Simulation summary

compound; case; method; remark; d(P–Se) at the defect [Å]
2H-tungsten diselenide; P_{Se}–V_{W} complex, 2H polytype, at the measured lattice, charge -1, Cs symmetry; RPBE; the ground state's spin is unsure; 2.350